Computed values

## CuCl(110), reaction Cu* + Cl* + CH3COOH(g) → Cu(CH3COO)* + HCl(g) at a top Cu atom (originally bonded to 3 Cl), 1.60 nm² cell
HSE06-D3(BJ)//r2SCAN+rVV10 results
remark: not checked against measurements; the whole slab distorted, so it may not be the real surface
reaction energy of the ligand's uptake: 0.79 eV

## Ni$_{5}$Al$_{3}$ (Cmmm, No. 65), Cl-for-Ni substitution (Cl$_{Ni}$), 2a Wyckoff site of Ni, a shorter than b
LAK + defect scattering theory results
remark: not checked against measurements
Tr(Δρ$_{0}$)/(3c) (c → 0): 43.3 μΩ cm per at.%

## TiN(111), with a full layer of O in the places of the next N, and H on one O in three, carrying the product of O-H* + MoO2Cl2 → O-MoO2Cl* + HCl, reaction MoO2Cl* + H2 → MoHO2* + HCl, 0.93 nm² supercell
RPBE//r2SCAN+rVV10 results
remark: not checked against measurements; a structure isn't fully relaxed
apparent activation energy relative to the separated reactants: 1.88 eV
ΔE$_{rxn}$ (separated reactants → adsorbed products): 1.12 eV
energy required to desorb the gaseous product: 0.06 eV

## the aqueous equilibrium [GaF2(H2O)4]⁺ ⇌ [GaF2(OH)(H2O)3] + H⁺
LC-ωPBE-D3(BJ)/SMD//B3LYP-D4 with no outer waters and a literature proton hydration energy results
remark: the same calculation in ωB97M-V/SMD missed its lab check; the method's mean absolute error on like measurements is 4.1 log units
−log K$_{a}$ at 25 °C: 5.7

## amorphous InGaZnO4 of low density (4.75 g/cm³), In atom (neighbours O at 2.10, 2.14, 2.15, 2.20, 2.24 and 2.42 Å; nearest metal In at 3.15 Å; 2.69 Å from the defect) at interstitial H (charge +1; as a hydroxyl; nearest metals In at 2.6 Å, In at 2.7 Å, Zn at 3.0 Å, Zn at 3.6 Å and Zn at 3.8 Å)
LAK ΔSCF on r2SCAN geometries results
remark: not checked against measurements; a learned potential made the glass; without the cell's charged background, about 0.2 eV higher per unit of positive charge
In 3d core-level shift (CLS) from the mean In binding energy in the pristine film: 0.37 eV

## gas-phase dissociative ionization e⁻ + InH3(NCMe) → InH2(NCMe)⁺ + H + 2 e⁻, NCMe: acetonitrile
B2GP-PLYP-D3(BJ)//ωB97X-D3(BJ) results
remark: not checked against measurements
thermochemical threshold E$_{th}$(0 K): 8.35 eV

## AlCl3 adsorbed on monolayer WSe2 (freestanding), non-dissociative adsorption, θ = 0.66 nm⁻²
rev-vdW-DF2//r2SCAN+rVV10 results
remark: not checked against measurements
E(adsorbate/surface) − E(surface) − ½E(Al$_{2}$Cl$_{6}$): -0.06 eV

## I2 adsorbed on Si-terminated TaSi2(10-12)
detailed balance with unit sticking on r2SCAN+rVV10//rev-vdW-DF2 results
remark: the same calculation in rev-vdW-DF2 missed its lab check on binding energies
log10 k$_{des}$(200 °C) in s⁻¹: 8.1
log10 k$_{des}$(300 °C) in s⁻¹: 9.3
log10 k$_{des}$(400 °C) in s⁻¹: 10.1

## the gas-phase dissociative electron attachment e⁻ + nPrNH2 → CH3CH2CHNH2⁻ + H, parent molecule: propylamine
CCSD(T)//ωB97X-D3(BJ) results
remark: not checked against measurements
thermochemical threshold E$_{th}$(0 K): 4.16 eV

## quartz (SiO$_{2}$) (P3$_{2}$21, No. 154), O interstitial adjacent to an As-for-Si substitution (O$_{i}$–As$_{Si}$), charge 0, spin 1/2, about C1 symmetry, nucleus: As with 5 O at 1.71 to 1.78 Å, part of the defect, 1.72 Å from the atom with the most spin
DD-PBE0 on HSE06 geometries results
arsenic-75 quadrupolar coupling constant C$_{Q}$: -51.8 MHz
site spin magnetisation (Voronoi-cell integration): -0.023 electrons

## one Pb atom on free-standing monolayer 1H-MoS2 with a vacancy of one Mo and all its six S neighbours, where it lands, in a periodic sheet of 74 atoms
r2SCAN+rVV10 results
HOMO level, with the atom-side vacuum level as zero: -5.90 eV
E$_{LUMO}$ vs. vacuum level on the side with the atom: -5.33 eV

## amorphous In-Zn oxide (In:Zn = 1:1), O atom (bonded to 3 In and 1 Zn; 3.14 Å from the defect) at interstitial H (charge -1; as a hydroxyl; nearest metals In at 2.6 Å, In at 2.6 Å, Zn at 2.7 Å, In at 2.7 Å and Zn at 2.7 Å)
r2SCAN results
remark: such values missed their lab check; a learned potential made the glass; the structure isn't a minimum in HSE06; it may ionize in a larger cell; metals trap two of the electrons, and in HSE06 such forms are almost never as stable as charge +1; includes a lasting rearrangement of the glass
¹⁷O C_Q: 2.19 MHz
η$_{Q}$: 0.61

## gaseous MoCl5(NH2Me)
ωB97M-V//PBE0-D3(BJ) results
ground-spin-state multiplicity: 2

## a free-standing (-111) film of 6 cation layers cut from monoclinic (P21/c) HfO2, bare, doped with 2 La for Hf and 1 O vacancy per 44 Å² cell, dopants in the second cation layer
r2SCAN+rVV10 results
remark: not checked against measurements; the k-mesh can miss a band edge
ionisation energy at the face closer to the dopants: 6.01 eV
ionization potential on the side away from the dopants: 6.84 eV
electron affinity (EA) at the face closest to the dopants: 2.82 eV
E$_{vac}$ − E$_{CBM}$ at the far surface: 3.65 eV
computed E$_{gap}$ (counting any surface states): 3.19 eV

## rutile (TiO$_{2}$), Fe-for-Ti substitution (Fe$_{Ti}$), charge +1, spin 3/2, about C2v symmetry, nucleus: O with 3 Ti at 1.92 to 2.03 Å, 3.54 Å from the atom with the most spin, mean of 2 alike
HSE06 results
remark: this charge is never the stable one; the ground state is unsure
smallest-magnitude principal value of the ¹⁷O hyperfine tensor: 0.22 MHz
intermediate-magnitude principal value of the ¹⁷O hyperfine tensor: 0.23 MHz
¹⁷O A-tensor eigenvalue of largest magnitude: -0.92 MHz
core contribution to the ¹⁷O Fermi contact term: 0.16 MHz

## pristine Cu(111), surface Cu atom (bonded to 9 Cu, and to N of the adsorbate; 0.2 Å above the adsorbate-free surface's top heavy atom; one of 2 alike) beside the adsorbed product of the step aniline → NHPh* + H* (aniline dissociates at a bond to H), coverage 1.14 × 10¹⁴ cm⁻²
PBEsol ΔSCF on r2SCAN+rVV10 geometries results
remark: its lab check passed, but had no case like this; the product may have lower forms
BE(Cu 2p3/2) relative to the Fermi edge with single-line experimental calibration: 932.47 eV
Cu 2p3/2 binding energy shift relative to the substrate peak: -0.34 eV

## bond-breaking step that turns adsorbed CH$_{3}$NH$_{2}$ into adsorbed CH$_{3}$NH plus hydrogen adatom on Al/Rh-terminated RhAl(110)
RPBE//rev-vdW-DF2 results
remark: not checked against measurements
Δ$_{r}$E for separately adsorbed species: 0.19 eV

## SiH3Br adsorbed on Si-terminated tetragonal WSi2(112)
rev-vdW-DF2 results
silicon–hydrogen bond length in the adsorbate: 1.49 Å
silicon–bromine bond length in the adsorbate: 2.26 Å

## monoclinic HfO$_{2}$, vanadium-for-Hf substitution, total magnetic moment 1 μB for q = 0 and 2 μB for q = -1
HSE06 + one-dimensional multiphonon theory results
remark: the host also self-traps holes; from an extrapolated curve; other routes probably dominate; such values missed their lab check badly, and real capture can be far faster
direct multiphonon hole capture cross-section at 300 K, charge state -1: 5.9e-19 cm²
direct multiphonon hole capture cross-section at 150 K, charge state -1: 2.6e-19 cm²
direct multiphonon hole capture cross-section at 450 K, charge state -1: 2.3e-18 cm²
direct multiphonon hole capture coefficient at 300 K for the defect in charge state -1: 3.9e-12 cm³/s
local Arrhenius activation energy of the cross-section for capturing a hole at charge -1, near 300 K: 0.07 eV

## reaction Ru(dmbd)(CO)3* → Ru(dmbd)(CO)2* + CO* on Ru(0001) precovered with 7.5 H per nm², 1.59 nm² cell, dmbd: 2,3-dimethylbutadiene
RPBE//rev-vdW-DF2 results
remark: a ligand is bound by another atom than usual
E$_{TS}$ − E$_{IS}$, with the adsorbed reactant as initial state: 0.02 eV

## hydroxyl-terminated alpha-Al$_{2}$O$_{3}$ (0001) (15.3 bridging OH per nm²) at a HF coverage of 4.4 per nm², 1.37 nm² surface cell
r2SCAN+rVV10 results
remark: a rebuilt layer, which a real surface needn't reach; from a provisional projection
average H–O ICOHP of added H bonded to 1 O: -9.24 eV
mean H-O bond order (ICOBI) for added H bonded to 1 O: 0.78

## H interstitial in amorphous In$_{2}$O$_{3}$, 180-atom model no. 6, E$_{F}$ = E$_{CBM}$, chemical potential from ½H$_{2}$
DD-PBE0 results
remark: a learned potential made the glass; not checked against measurements; includes a lasting rearrangement of the glass
energy of formation at the most favourable site as a hydroxyl group with two neighbouring trapped electrons (charge -1): 0.28 eV

## bond-breaking step that turns adsorbed SiH$_{3}$Cl into adsorbed SiH$_{2}$Cl plus hydrogen adatom on Ni/Si-terminated NiSi(111)
harmonic transition-state theory on rev-vdW-DF2 results
remark: this method missed its lab check on barriers; the saddle is mainly another motion than the bond's breaking
decadic logarithm of the forward rate coefficient in s⁻¹ at 200 °C: 9.8
decadic logarithm of the forward rate coefficient in s⁻¹ at 300 °C: 10.1
decadic logarithm of the forward rate coefficient in s⁻¹ at 400 °C: 10.3
log10 k$_{b}$ (s⁻¹ per site, unit coverages) at 300 °C: 0.1
log10 of the reaction probability per incident gas molecule at 300 °C: -2.0

## α-GeSe (Pnma, No. 62), Ga-for-Ge substitution (Ga$_{Ge}$), atoms exchanged with reservoirs of the pure elements
HSE06 results
remark: not checked against measurements
E$_{form}$ (E$_{F}$ at midgap): -0.17 eV
stable charge state q at midgap E$_{F}$: -1 e
formation energy at the VBM for charge state +1: -0.37 eV
formation energy at the VBM for charge state 0: 0.06 eV
formation energy at the VBM for charge state -1: 0.51 eV

## 5-atom Ag cluster on bare β-Si$_{3}$N$_{4}$(0001), most stable 3D or vertical isomer
r2SCAN+rVV10 results
remark: the surface is metastable, as it has a lower form
shortest Ag-Ag distance in the cluster: 2.57 Å
d$_{min}$ to surface N: 2.17 Å
Bader net charge on the supported cluster (positive = electron-deficient): 0.74 e
Hirshfeld-partitioned net spin moment on the supported cluster: 0.3 Bohr magnetons
metal–support adhesion energy of the whole cluster, with the free cluster held in its adsorbed shape (positive if bound): 7.56 eV

## the reaction Ti(N(CH3)2)* → Ti(CH3NCH2)* + H* on Al-terminated γ-TiAl(110)
harmonic transition-state theory on r2SCAN+rVV10//rev-vdW-DF2 results
remark: the same calculation in rev-vdW-DF2 missed its lab check on barriers; the barrier may be too low, as DFT didn't follow the whole path; the slab's lower magnetic state isn't used
log10 k$_{b}$ (s⁻¹ per site, unit coverages) at 300 °C: 4.6

## (2×1)-reconstructed Si(100) with each dimer capped by one OH and one H (OH groups all on the same side of the row), MoO2Cl2 adsorbed on a full inhibitor layer of (dimethylamino)trimethylsilane (bound by SiMe3(NMe2) + H* → SiC3H9* + C2H7N; 3.4 per nm²), 1.18 nm² supercell
rev-vdW-DF2//r2SCAN+rVV10 results
remark: not checked against measurements
adsorption energy for molecular (undissociated) adsorption, negative if favorable: -0.29 eV

## single Cu impurity atom in amorphous BN with sp² bonding, q = +1 e, averaged over the simulation cells
DD-PBE0 on r2SCAN geometries results
remark: not checked against measurements; the glass is a bond-switching model; the guest binds to a flaw of the glass in some cells; may be too low, as a lower state was found
ΔE‡ for 10 Å migration from the lowest-energy site: 1.95 eV

## dissociative electron capture by gaseous SiH$_{2}$(NH$_{2}$) to give SiH(NH$_{2}$)⁻ and atomic hydrogen
ωB97M-V//ωB97X-D3(BJ) results
remark: not checked against measurements
thermochemical threshold E$_{th}$(0 K): 2.21 eV

## ZrO$_{2}$($\bar{1}$11) (monoclinic phase, bare surface), reaction Zr* + NbF5(g) → [1 Nb in Zr's place, with 1 F adsorbed]* + ZrF4(g) at a top Zr atom (originally bonded to 6 O), 1.33 nm² surface cell
r2SCAN+rVV10 results
remark: not checked against measurements
reaction energy ΔE of the surface conversion: -0.73 eV

## GaAs (F-43m) with Bi on 1.56% of the As sites (3.4×10²⁰ cm⁻³), periodic array of neutral dopants, at the undoped r2SCAN lattice, no spin-orbit coupling
r2SCAN results
remark: the same calculation in HSE06 missed its lab check
computed ΔE$_{g}$ on doping (host-like band edges): -0.039 eV

## 4H-SiC (P6$_{3}$mc, No. 186), Cu-for-Si substitution (Cu$_{Si}$), 4H polytype, charge -1, spin 1, on the hexagonal site of Si, about C3v symmetry, nucleus: Si with 4 C at 1.85 to 1.90 Å, 3.06 Å from the atom with the most spin, mean of 6 alike
HSE06 results
remark: not fully relaxed; the isotropic part lacks core polarization
smallest-magnitude principal value of the ²⁹Si hyperfine tensor: 4.19 MHz
intermediate-magnitude principal value of the ²⁹Si hyperfine tensor: 5.98 MHz
largest-magnitude principal value of the ²⁹Si hyperfine tensor: 6.14 MHz